[r2SCAN+rVV10] (150)-oriented ordered In₀.₃Al₀.₇Sb surface (#8): E_surf = 0.61 J m⁻²
[r2SCAN meta-GGA] (111)-oriented Sc₅Ir₄Ga surface (#83): work function = 3.50 eV
[r2SCAN meta-GGA] ZrCoBi (#216): E_f = -0.42 eV/atom
[r2SCAN meta-GGA] SrSc₁₈Hf₅N₂₄ (#139): volume per atom = 11.6 Å³/atom
[HSE06 hybrid DFT] LuHfTaO₆ (#7): static dielectric constant ε_0 = 18.6
[HSE06 hybrid DFT] Cu₃AuGaAl₃O₈ (#166): computed band-gap energy = 2.90 eV
[r2SCAN+rVV10] Lu₂Mg₂Si₂Te (#166): E_f = -0.74 eV/atom
[r2SCAN meta-GGA] La12YSn2VO24 (R-3): magnetic moment = 0.00 μB per atom
[r2SCAN meta-GGA] KRh₂GeO₆ (#11): E_f = -1.38 eV/atom
[r2SCAN meta-GGA] Al₄O₃(AsO₄)₂ (#2): D_calc = 4.29 g/cm3, decomposition energy ΔE_d (compound minus competing phases) = 40 meV per atom, atomisation energy per atom = 5.49 eV/atom
[r2SCAN meta-GGA] Hf7O13(TeO3) (P1) (remark: with spin-orbit coupling): decomposition energy ΔE_d (compound minus competing phases) = 31 meV per atom
[r2SCAN meta-GGA] Sr3SnSeS3 (Cm): magnetic moment = 0.00 μB per atom
[r2SCAN+U+rVV10] (101)-oriented Ni(HNO₃)(NO₃)₂ surface (#7): E_surf = 0.33 J m⁻²
[r2SCAN meta-GGA] Be₂(BO₃)F (#61): E_f = -3.01 eV/atom
[r2SCAN+rVV10] CsZr8W60Bi8 (Cmmm): elongation of the equilibrium crystal shape = 1.01, Wulff shape flatness = 8.26, area fraction of the dominant facet family in the Wulff shape = 81 %, average surface energy of the equilibrium crystal shape = 0.80 J m⁻²
[HSEsol] AgPb₇Al₁₆Se₁₆S₁₆ (#3): computed band-gap energy = 0.43 eV
[r2SCAN meta-GGA] (10-10)-oriented LiPb₃SiSe₄Cl₃ surface (#173), alternative termination: E_surf = 0.22 J m⁻²
[r2SCAN+rVV10] CuNi₃Te₈ (#164): bulk modulus K = 58 GPa
[r2SCAN meta-GGA] BaSc3InN2 (P4/nmm): shear modulus G = 35 GPa, Young's modulus = 87 GPa
[GGA-PBEsol] Ti3Au2C2 (R-3m): E_f = -0.73 eV/atom
[r2SCAN meta-GGA] NaTl₃Cr₂V₂Cl₁₂ (#1) (remark: the magnetic order is undecided): magnetic moment = 0.00 μB per atom
[r2SCAN+rVV10] OsIr2 (I4/mmm): shear modulus G = 263 GPa, Young's modulus = 648 GPa
[r2SCAN+rVV10] Y₂Mg₂Si₂Te (#160): bulk modulus K = 57 GPa
[r2SCAN meta-GGA] VNF (#123): bulk modulus K = 224 GPa
[r2SCAN+rVV10] (100)-oriented Rh₅Bi₈ surface (#2): E_surf = 0.71 J m⁻²
[r2SCAN+D4] W₄SbAs₂Se₈ (#2): volume per atom = 23.2 Å³/atom
[r2SCAN meta-GGA] Y₄Ge₃ (#220): volume per atom = 24.7 Å³/atom
[r2SCAN+rVV10] LiY₂AgTe₄ (#81): magnetic moment = 0.00 μB per atom
[DD-r2SCANH] AlOF (#62): computed band-gap energy = 10.31 eV
[r2SCAN meta-GGA] NbMoNi₃Si (#186): largest atom-resolved magnetic moment = 0.57 Bohr magnetons, J_s = 0.37 T, spin polarization ratio at the Fermi energy (absolute value) = 28 %, energy gain of the FM state over the most stable alternative spin configuration = 14 meV per magnetic atom
[r2SCAN+rVV10] (130)-oriented Pt₂AgAu₃ surface (#63): E_surf = 1.51 J m⁻²
[r2SCAN meta-GGA] Ni₃₀OsSi₉ (#12): E_f = -0.35 eV/atom